Calculated properties

SiOCH, modeled as methylated amorphous SiO2 with 2.8 Si-CH3 and 1.4 OH per nm², 2,2,6,6-tetramethyl-3,5-heptanedione (enol) adsorbed, 1.45 nm² cell by transition-state theory on ωB97M-V//r2SCAN+rVV10 (remark: not checked against measurements; one patch of a glass that a learned potential made; the slab may have a lower form) → Arrhenius activation energy of molecular desorption (250 °C) 1.04 eV, log10 of the rate constant of molecular desorption in s⁻¹ (150 °C) 6.5, log10 of the rate constant of molecular desorption in s⁻¹ (250 °C) 8.8, log10 of the rate constant of molecular desorption in s⁻¹ (350 °C) 10.4, log10 of the rate constant of molecular desorption in s⁻¹ (450 °C) 11.6
bare Mo(110) surface, MoO2Br2 adsorbed on a full inhibitor layer of acetylacetone (enol) (bound by Hacac → C5H7O2* + ½ H2; 3.3 per nm²), 1.54 nm² cell by transition-state theory on rev-vdW-DF2//r2SCAN+rVV10 (remark: not checked against measurements; it binds more strongly between the inhibitors; rates may be too high at low temperature; the adsorbed precursor is ionized, so this holds only at about one per cell; with estimated vibrations) → Arrhenius activation energy of molecular desorption (400 °C) 0.55 eV, log10 of the rate constant of molecular desorption in s⁻¹ (250 °C) 11.6, log10 of the rate constant of molecular desorption in s⁻¹ (400 °C) 12.8